Calculated properties

According to r2SCAN meta-GGA, the (001) surface of Zn5TeSe4 (space group I-4m2) (ending in half a plane of Zn over Se, Zn, Se, Zn and Te, from the bulk band edges) has an ionization energy of 5.4 eV. At the r2SCAN+U level, SnMoF₅ (110) (space group C2/c, monoclinic) (terminated by Sn over 2 F, from the bulk band edges) shows an ionization energy of 5.7 eV.